{"compound": "gas-phase DEA reaction e⁻ + CuS → Cu⁻ + S", "method": "B2GP-PLYP-D3(BJ)//ωB97X-D3(BJ)", "remark": "not checked against measurements", "thermochemical threshold at 0 K [eV]": 1.75}
{"compound": "the gas-phase dissociative ionization e⁻ + BH(NMe2)2 → BH(NMe2) + NMe2⁺ + 2 e⁻", "method": "r2SCAN-D4//ωB97X-D3(BJ)", "remark": "not checked against measurements; a ground state's spin is unsure; the ion is taken intact, though it has a lower isomer", "thermochemical threshold at 0 K [eV]": 13.03}
{"compound": "gas-phase dissociative electron attachment e⁻ + InCl(NEtMe) → In(NEtMe) + Cl⁻", "method": "PBE0-D3(BJ)//ωB97X-D3(BJ)", "remark": "not checked against measurements", "thermochemical threshold at 0 K [eV]": -1.00}
{"compound": "gas-phase reaction e + Hf(SiH3)4 → Hf(SiH3)3⁺ + SiH3⁻ + e (ion-pair formation, rearranged cation)", "method": "r2SCAN-D4//ωB97X-D3(BJ)", "remark": "not checked against measurements", "thermochemical threshold at 0 K [eV]": 7.81}
{"compound": "gas-phase dissociative electron attachment e⁻ + SiH(NHMe) → SiH⁻ + NHMe", "method": "B2GP-PLYP-D3(BJ)//ωB97X-D3(BJ)", "remark": "not checked against measurements", "thermochemical threshold at 0 K [eV]": 3.14}
{"compound": "the gas-phase dissociative electron attachment e⁻ + AlCl2(OiPr) → AlCl(OiPr) + Cl⁻", "method": "ωB97M-V//ωB97X-D3(BJ)", "remark": "not checked against measurements", "thermochemical threshold at 0 K [eV]": 1.54}
{"compound": "gas-phase DEA pathway from C6F12O to the fragment anion C2F5⁻ and its neutral counterpart (CF3)2CFCO", "system": "parent molecule: perfluoro(2-methyl-3-pentanone)", "method": "r2SCAN-D4//ωB97X-D3(BJ)", "remark": "not checked against measurements", "thermochemical threshold at 0 K [eV]": 1.39}
{"compound": "MoCl(NH2) + Cl⁻ channel of DEA to gaseous MoCl2(NH2)", "method": "r2SCAN-D4//ωB97X-D3(BJ)", "remark": "not checked against measurements", "thermochemical threshold at 0 K [eV]": 0.68}
{"compound": "gas-phase dissociative electron attachment e⁻ + Si(vinyl) → Si + C2H3⁻", "method": "CCSD(T)//ωB97X-D3(BJ)", "remark": "not checked against measurements", "thermochemical threshold at 0 K [eV]": 2.74}
{"compound": "gas-phase dissociative ionization e⁻ + VO(OiPr)3 → V(OiPr)3 + O⁺ + 2 e⁻", "method": "ωB97M-V//ωB97X-D3(BJ)", "remark": "not checked against measurements", "thermochemical threshold at 0 K [eV]": 19.62}
{"compound": "process InH2Cl(g) + e⁻ → InHCl(g) + H⁺(g) + 2e⁻", "method": "B2GP-PLYP-D3(BJ)//ωB97X-D3(BJ)", "remark": "not checked against measurements", "thermochemical threshold at 0 K [eV]": 16.40}
{"compound": "gas-phase dissociative electron attachment e⁻ + SnMe3(CH2SiMe3) → SnMe3⁻ + CH2SiMe3", "method": "r2SCAN-D4//ωB97X-D3(BJ)", "remark": "not checked against measurements", "thermochemical threshold at 0 K [eV]": 1.22}
{"compound": "the gas-phase dissociative electron attachment e⁻ + Sn(SiH3)4 → Sn(SiH3)3 + SiH3⁻", "method": "CCSD(T)//ωB97X-D3(BJ)", "remark": "not checked against measurements", "thermochemical threshold at 0 K [eV]": 1.37}
{"compound": "CF2 + H⁻ channel of DEA to gaseous CHF2", "method": "ωB97M-V//ωB97X-D3(BJ)", "remark": "not checked against measurements", "thermochemical threshold at 0 K [eV]": 1.85}
{"compound": "gas-phase DEA pathway from Si(OH)4 to the fragment anion OH⁻ and its neutral counterpart Si(OH)3", "method": "PBE0-D3(BJ)//ωB97X-D3(BJ)", "remark": "not checked against measurements", "thermochemical threshold at 0 K [eV]": 4.04}
{"compound": "electron-induced dipolar dissociation of gaseous SnH3Br into Br⁻ and SnH3⁺", "method": "r2SCAN-D4//ωB97X-D3(BJ)", "remark": "not checked against measurements", "thermochemical threshold at 0 K [eV]": 7.81}
{"compound": "H-loss channel forming SO2(OH)⁻ in DEA to gaseous SO(OH)2", "system": "parent molecule: sulfurous acid", "method": "r2SCAN-D4//ωB97X-D3(BJ)", "remark": "not checked against measurements", "thermochemical threshold at 0 K [eV]": 0.43}
{"compound": "gas-phase ion-pair formation e⁻ + RhCp(C2Me2)(CO) → RhCp(C2Me2)⁻ + CO⁺ + e⁻", "system": "C2Me2: 2-butyne", "method": "r2SCAN-D4//ωB97X-D3(BJ)", "remark": "not checked against measurements", "thermochemical threshold at 0 K [eV]": 14.74}
{"compound": "dissociative ionization of gaseous Ag(NH3) by electron impact yielding Ag⁺ + NH3 + 2 e⁻", "method": "B2GP-PLYP-D3(BJ)//ωB97X-D3(BJ)", "remark": "not checked against measurements", "thermochemical threshold at 0 K [eV]": 7.79}
{"compound": "the gas-phase dissociative electron attachment e⁻ + SiCl3 → SiCl2 + Cl⁻", "method": "r2SCAN-D4//ωB97X-D3(BJ)", "remark": "not checked against measurements", "thermochemical threshold at 0 K [eV]": -0.43}
{"compound": "O-loss channel forming IrF4⁻ in DEA to gaseous IrOF4", "method": "PBE0-D3(BJ)//ωB97X-D3(BJ)", "remark": "not checked against measurements", "thermochemical threshold at 0 K [eV]": -1.47}
{"compound": "gas-phase dissociative ionization e⁻ + SnMe3I → SnMe2I + CH3⁺ + 2 e⁻", "method": "CCSD(T)//ωB97X-D3(BJ)", "remark": "not checked against measurements", "thermochemical threshold at 0 K [eV]": 12.73}
{"compound": "the gas-phase ion-pair formation e⁻ + TaPhF4 → TaPhF3⁺ + F⁻ + e⁻", "method": "ωB97M-V//ωB97X-D3(BJ)", "remark": "not checked against measurements", "thermochemical threshold at 0 K [eV]": 9.38}
{"compound": "gas-phase dissociative electron attachment e⁻ + iPr-fmd → (CH3)2CHNCHN⁻ + iPr", "system": "parent molecule: the neutral radical of the N,N'-diisopropylformamidinato ligand", "method": "CCSD(T)//ωB97X-D3(BJ)", "remark": "not checked against measurements", "thermochemical threshold at 0 K [eV]": 1.33}